Simulation summary

With SevenNet-0 (machine-learned potential), we obtain for monoclinic Fe3PdPt3Ni2 (Cm) a heat of formation of -0.14 eV atom⁻¹.
Calculations on InSb5Te9 (Cm) with r2SCAN+D4 (remark: doubtful: it includes the strain energy of another functional's geometry) yield a heat of formation of -0.17 eV atom⁻¹.
Calculations on monoclinic Ru4NiSi5 (C2/m) with PET-OMat-S (machine-learned potential) yield a heat of formation of -0.49 eV atom⁻¹.
Calculations on monoclinic Lu4Te3S3O (C2) with GGA-PBEsol yield a heat of formation of -1.80 eV atom⁻¹.
With DFT-LDA, we obtain for monoclinic SnPb6GeSe8 (Cm) (remark: doubtful: it includes the strain energy of another functional's geometry) a heat of formation of -0.28 eV atom⁻¹.
Calculations on Sr3In3Sn2GeH3 (R3) with GGA-PBEsol yield a heat of formation of -0.43 eV atom⁻¹.
Calculations on monoclinic InGa3AlP5 (Cm) with r2SCAN+D4 yield a heat of formation of -0.52 eV atom⁻¹.
With HSE, we obtain for monoclinic lithium fluorosulfonate (C2/m) (remark: doubtful: it includes the strain energy of another functional's geometry) a heat of formation of -1.93 eV atom⁻¹.
Calculations on tetragonal La4Al2O (I4/mmm) with TM yield a heat of formation of -0.96 eV atom⁻¹.
With GGA-PBEsol, we obtain for triclinic Cs4CuNi3As4 (P1) a heat of formation of -0.32 eV atom⁻¹.
With HSE, we obtain for orthorhombic Sc5ZrRh6 (Cmmm) (remark: doubtful: it includes the strain energy of another functional's geometry) a heat of formation of -1.21 eV atom⁻¹.
With HSE, we obtain for NaLi5O6 (R32) a heat of formation of -1.32 eV atom⁻¹.
Calculations on tetragonal ZrTiGe (I4/mmm) with r²SCAN yield a heat of formation of -0.81 eV atom⁻¹.
With rev-vdW-DF2, we obtain for monoclinic La2PdIn2 (C2/m) a heat of formation of -0.60 eV atom⁻¹.
Calculations on orthorhombic Pd2AgAuZn (Cmcm) with DFT-LDA (remark: doubtful: it includes the strain energy of another functional's geometry) yield a heat of formation of -0.29 eV atom⁻¹.
Calculations on rhombohedral La6IrCo (R-3) with r²SCAN yield a heat of formation of -0.24 eV atom⁻¹.
With r2SCAN+rVV10, we obtain for trigonal La6RhCo2 (P-31m) a heat of formation of -0.12 eV atom⁻¹.
With rev-vdW-DF2, we obtain for Sc3Ru2Al (P4/mmm) (remark: doubtful: it includes the strain energy of another functional's geometry) a heat of formation of -0.59 eV atom⁻¹.
Calculations on monoclinic SrCaAl2O5 (Cm) with N12 (remark: doubtful: it includes the strain energy of another functional's geometry) yield a heat of formation of -2.93 eV atom⁻¹.
Calculations on tetragonal TiRhCu2 (I4/mmm) with WC yield a heat of formation of -0.39 eV atom⁻¹.
With GGA-PBEsol, we obtain for orthorhombic K2Pd3Te4 (Fmmm) a heat of formation of -0.59 eV atom⁻¹.
Calculations on monoclinic Mg6Te5Se (C2/m) with PET-OMat-S (machine-learned potential) yield a heat of formation of -0.87 eV atom⁻¹.
With MS-PBEl, we obtain for Hf2Al (I4/mcm) (remark: doubtful: it includes the strain energy of another functional's geometry) a heat of formation of -0.25 eV atom⁻¹.
Calculations on tetragonal CoPt2 (I41/amd) with PET-OMat-S (machine-learned potential) yield a heat of formation of -0.09 eV atom⁻¹.
Calculations on tetragonal Sc2Pd2Sn (P4/mbm) with PET-OMAD-S (machine-learned potential) yield a heat of formation of -0.91 eV atom⁻¹.
Calculations on orthorhombic Ca4Pd4As3P (Fmm2) with r²SCAN yield a heat of formation of -1.08 eV atom⁻¹.
With SOGGA11, we obtain for monoclinic Pb2Sn2TeSe3 (Cm) (remark: doubtful: it includes the strain energy of another functional's geometry) a heat of formation of -0.37 eV atom⁻¹.
With GGA-PBEsol, we obtain for orthorhombic Au3Sb2 (Ibam) a heat of formation of -0.01 eV atom⁻¹.
Calculations on tetragonal FePt8 (I4/mmm) with HSE (remark: doubtful: it includes the strain energy of another functional's geometry) yield a heat of formation of -0.27 eV atom⁻¹.
With PET-MAD-S 1.6 (machine-learned potential), we obtain for tetragonal Y5CuGa4 (P4/mmm) a heat of formation of -0.56 eV atom⁻¹.
With MACE-MPA-0 (machine-learned potential), we obtain for tetragonal Y2Pt4AgAl3 (P-4m2) a heat of formation of -0.97 eV atom⁻¹.
Calculations on orthorhombic Ti5C4O (Immm) with BEEF-vdW (remark: doubtful: it includes the strain energy of another functional's geometry) yield a heat of formation of -1.27 eV atom⁻¹.